Computed values

Crystal  Symmetry  Case  Functional  Remark  Formation energy per atom [eV/atom]  experimental value
ZrHfCN  R3m  -  LDA  -  -1.8  -
FeS  P4/nmm, tetragonal  -  LDA  doubtful: it includes the strain energy of another functional's geometry  -0.7  FeS (troilite, α, P-62c): formation enthalpy = -23.9 kcal/mol, or -0.518 eV/atom
ordered Sn0.25Si0.25Ge0.5  P-4m2, tetragonal  -  LAK  -  0.1  -
CsF6FeMn  Imma, orthorhombic  -  PBE+U  -  -2.9  -
Ag3Ni3Sn2  R3m, rhombohedral  -  MACE-MPA-0 (machine-learned potential)  -  0.1  -
CdCl4Pb  P2/m, monoclinic  -  PBE  doubtful: it includes the strain energy of another functional's geometry  -1.1  -
CoNi2Rh  C2/m, monoclinic  -  r²SCAN  doubtful: it includes the strain energy of another functional's geometry  0.0  -
ordered W0.5Mo0.5S0.5Se1.5  P3m1, trigonal  -  LDA  doubtful: it includes the strain energy of another functional's geometry  -0.7  -
AuReO4  I41/a  -  SevenNet-l3i5 (machine-learned potential)  -  -1.0  -
ZnGeN2  R3m  -  revPBE+D3(BJ)  doubtful: it includes the strain energy of another functional's geometry  -0.1  -
S3SeTiW  P3m1, trigonal  -  PBE+D3(BJ)  -  -1.0  -
calcite-type BO3Sc  R-3c, rhombohedral  -  MACE-MPA-0 (machine-learned potential)  -  -3.2  -
O8Ru3Ti  P2/m, monoclinic  -  MACE-MPA-0 (machine-learned potential)  -  -1.6  -
ordered PbHf0.5Ti0.5O3  Pmm2, orthorhombic  -  PBE  doubtful: it includes the strain energy of another functional's geometry  -2.4  -
Ba3ZrSn2O9  Cmmm  -  PBE  -  -2.6  -
Hf2SSe3  P-3m1  P-3m1 order with 12% unlike pairs  LDA  doubtful: it includes the strain energy of another functional's geometry  -1.5  -